Calculated properties

LaMnZn2 intermetallic (P4/mmm), spins antiparallel between neighbouring (001) planes by PW91 -> magnetic moment 0.00 μB/atom
TaCrCN (R3m) by PBEsol -> magnetic moment 0.49 μB/atom
Co6GeSi2 (P-62m), at the lattice parameters of Pd6GeSi2 by PBE -> magnetic moment 0.72 μB/atom
MnFeCo3Ni3 intermetallic (Pmm2), at the lattice parameters of MnFePd3Ni3 by PBEsol -> magnetic moment 1.64 μB/atom